Computed values

BiSI (space group Pmmn); r²SCAN; electronic part of the relative permittivity (εel) 8.98